Simulation summary

At the r2SCAN+rVV10 level, Bi$_{12}$MoO$_{20}$ (space group I23, No. 197) shows an enthalpy of formation of -1.40 eV atom⁻¹.
According to r2SCAN+rVV10, (NH$_{4}$)$_{2}$InCl$_{5}$·H$_{2}$O (space group Pnma, No. 62) has an enthalpy of formation of -0.94 eV atom⁻¹.
At the r2SCAN+rVV10 level, KLi2AgP2O7 (space group P21) shows an enthalpy of formation of -2.26 eV atom⁻¹.
According to r2SCAN, BaMgIn (space group P4/nmm) has an enthalpy of formation of -0.44 eV atom⁻¹.
At the r2SCAN level, Al$_{2}$SiO (space group R$\bar{3}$m, No. 166) shows an enthalpy of formation of -0.95 eV atom⁻¹.
According to r2SCAN+rVV10, ErBiS$_{3}$ (space group Pnma, No. 62) has an enthalpy of formation of -1.43 eV atom⁻¹.
At the HSE06+D3 level, Hg$_{2}$(BF$_{4}$)F$_{3}$ (space group C2/m, No. 12) shows an enthalpy of formation of -2.06 eV atom⁻¹.
According to r2SCAN, KBaHfWO$_{6}$ (space group F$\bar{4}$3m, No. 216) has an enthalpy of formation of -2.96 eV atom⁻¹.
According to r2SCAN, Ru$_{2}$Al$_{2}$Si (space group I4mm, No. 107) has an enthalpy of formation of -0.78 eV atom⁻¹.
According to r2SCAN, Ta$_{2}$Fe$_{3}$GaAs (space group R3m, No. 160) has an enthalpy of formation of -0.14 eV atom⁻¹.
According to HSE06, Pb$_{15}$NiS$_{32}$ (space group C2, No. 5) has an enthalpy of formation of -0.30 eV atom⁻¹.
According to PBEsol, Nb$_{2}$Ag$_{2}$Hg$_{7}$Pb$_{5}$S$_{4}$ (space group P3m1, No. 156) has an enthalpy of formation of -0.32 eV atom⁻¹.